DFT results

1. MnFe3B4 (space group Pmm2), Zn substituting for Fe (site 3 of 3), 1 in 12: PET-OMat-S (machine-learned potential) substitution energy 2.00 eV